Crystal  Space group  System  Theory  Remark  Relative resistivity change in a transverse magnetic field (orbital effect, averaged over three axes, B times mean free path of 100 T nm) [%]  Relative resistivity change in a transverse magnetic field (orbital effect, averaged over three axes, B times mean free path of 1000 T nm) [%]  Longitudinal orbital magnetoresistance Δρ/ρ at Bℓ = 100 T nm, averaged over three axes [%]  Longitudinal orbital magnetoresistance Δρ/ρ at Bℓ = 1000 T nm, averaged over three axes [%]
Hf2Zn  #139  relaxed using the r2SCAN functional  PBEsol + Boltzmann transport with a constant mean free path  not checked against measurements  0.79  30  0.44  19